DFT results

diamond cubic Si (space group Fd-3m), Te on Si's site, neutral by HSE06 (partly with r2SCAN force constants) + T-matrix (remark: not checked against measurements; rough, as its electronic state depends on the k-points; the force constants are rough) => f_res,min from the phonon scattering phase shifts, sharp or broad resonance 2.2 THz
zinc-blende GeSi (space group F-43m), interstitial Zn, ordered model, neutral by HSE06 (partly with r2SCAN force constants) + T-matrix (remark: not checked against measurements; from a small supercell, whose images affect the defect strongly; the real, disordered material conducts heat much less well) => f_res,min from the phonon scattering phase shifts, sharp or broad resonance 2.3 THz
wurtzite GaN, interstitial fluorine atom, charge +1 by r2SCAN + T-matrix (remark: not checked against measurements; the defect's scattering is probably a little low; a charged defect's resonance can depend on the cell's size; rough, as an atom is too loosely held to be harmonic; its structure depends on the supercell's size) => f_res,min from the phonon scattering phase shifts, sharp or broad resonance 1.3 THz
ZnInGaO4 (space group R3m), silicon-on-indium substitution, ordered model, charge +1 by r2SCAN + T-matrix (remark: not checked against measurements; the defect's scattering is probably a little low; a charged defect's resonance can depend on the cell's size; the real, disordered material conducts heat much less well) => f_res,min from the phonon scattering phase shifts, sharp or broad resonance 2.6 THz
cubic diamond (C), substitutional aluminum, charge +1, 2 unpaired electrons by PBEsol (partly with r2SCAN force constants) + T-matrix (remark: not checked against measurements; leaves out scattering by the defect's spin or reorientation; rough, as its spin state depends on the k-points) => f_res,min from the phonon scattering phase shifts, sharp or broad resonance 10 THz
MgO (space group Fm-3m), interstitial sodium atom, charge +1 by HSE06 (partly with r2SCAN force constants) + T-matrix (remark: not checked against measurements; the defect's scattering is probably a little low; a charged defect's resonance can depend on the cell's size) => f_res,min from the phonon scattering phase shifts, sharp or broad resonance 1.8 THz
3C-SiC, bromine-on-carbon substitution, charge +3 by HSE06 (partly with r2SCAN force constants) + T-matrix (remark: not checked against measurements; the defect's scattering is probably a little low; a charged defect's resonance can depend on the cell's size; from a small supercell, whose images affect the defect strongly) => f_res,min from the phonon scattering phase shifts, sharp or broad resonance 5.1 THz
alpha-Al2O3 (space group R-3c), platinum-on-aluminum substitution, charge +1 by HSE06 (partly with r2SCAN force constants) + T-matrix (remark: not checked against measurements; the defect's scattering is probably a little low; a charged defect's resonance can depend on the cell's size) => f_res,min from the phonon scattering phase shifts, sharp or broad resonance 4.9 THz
α-Ga2O3 (space group R-3c), arsenic-on-oxygen substitution, charge +5, As relaxed off the site, like an interstitial beside a vacancy by PBEsol (partly with r2SCAN force constants) + T-matrix (remark: not checked against measurements; the defect's scattering is probably a little low; a charged defect's resonance can depend on the cell's size) => f_res,min from the phonon scattering phase shifts, sharp or broad resonance 1.6 THz
beta-Si3N4, iron-on-silicon substitution, charge -1, 5 unpaired electrons by r2SCAN + T-matrix (remark: not checked against measurements; the defect's scattering is probably a little low; a charged defect's resonance can depend on the cell's size; leaves out scattering by the defect's spin or reorientation; this method makes the pure crystal's conductivity far too high) => f_res,min from the phonon scattering phase shifts, sharp or broad resonance 5.3 THz
monoclinic HfO2 (space group P21/c), carbon-on-oxygen substitution, threefold O site, charge +4, C relaxed off the site, like an interstitial beside a vacancy by PBEsol (partly with r2SCAN force constants) + T-matrix (remark: not checked against measurements; the defect's scattering is probably a little low; a charged defect's resonance can depend on the cell's size; the host's anharmonic force constants fit less well than usual) => f_res,min from the phonon scattering phase shifts, sharp or broad resonance 2.9 THz
c-BN, aluminum-on-boron substitution, neutral by HSE06 (partly with r2SCAN force constants) + T-matrix (remark: not checked against measurements) => f_res,min from the phonon scattering phase shifts, sharp or broad resonance 11 THz